Computed values

[r²SCAN+rVV10] Ti(0001) on Sr-ended SrHfO3(010) (orthorhombic perovskite structure): separation between the metal and substrate slabs = 2.48 Å